DFT results

## P-4m2 AlGaAs2(100) [zincblende (110)] on I-4 ZnAl2Te4(100)
r2SCAN+rVV10 results
work of separation W<sub>sep</sub>: 0.302 J/m^2
minimum atom–atom distance between film and substrate: 2.59 angstrom
potential step due to the interface dipole: -0.126 eV

## R-3m NaHF<sub>2</sub>(01-12) on a P4<sub>2</sub>/mnm SnO<sub>2</sub>(100) substrate
r2SCAN+rVV10 results
work of separation W<sub>sep</sub>: 1.17 J/m^2
minimum atom–atom distance between film and substrate: 2.18 angstrom
potential step due to the interface dipole: -2.99 eV

## Fm-3m NbC(100) on F-43m BeTe(110)
r2SCAN+rVV10 results
remark: this method failed a lab check: work of separation
work of separation W<sub>sep</sub>: 0.582 J/m^2

## I-42d CuGaSe2(110) on F-43m YNiSb(110)
r2SCAN+rVV10 results
work of separation W<sub>sep</sub>: 1.31 J/m^2
minimum atom–atom distance between film and substrate: 2.28 angstrom
potential step due to the interface dipole: 1.20 eV

## Fm-3m HoN(100) on a P-3m1 La<sub>2</sub>O<sub>2</sub>Se(0001) substrate
r2SCAN+rVV10 results
work of separation W<sub>sep</sub>: 1.42 J/m^2
minimum atom–atom distance between film and substrate: 2.21 angstrom
potential step due to the interface dipole: 0.250 eV

## Fm-3m Ac(111) on a Fm-3m SrF<sub>2</sub>(111) substrate
r2SCAN+rVV10 results
remark: this method failed a lab check: work of separation
work of separation W<sub>sep</sub>: 0.766 J/m^2

## Fm-3m Cu(111) on Pm-3m MgPd(111)
r2SCAN+rVV10 results
work of separation W<sub>sep</sub>: 2.85 J/m^2
minimum atom–atom distance between film and substrate: 2.51 angstrom
V<sub>CPD</sub>: 0.432 eV

## C2/c SrGa<sub>4</sub>O<sub>7</sub>(001) on a P2<sub>1</sub>2<sub>1</sub>2<sub>1</sub> Ag<sub>2</sub>SiO<sub>3</sub>(001) substrate
r2SCAN+rVV10 results
work of separation W<sub>sep</sub>: 1.79 J/m^2
minimum atom–atom distance between film and substrate: 1.82 angstrom
potential step due to the interface dipole: -0.171 eV